PBE predicts that the (11-20) face of MoP [P-6m2] (11.3 Å film) has a specific surface energy of 2.35 J m-2.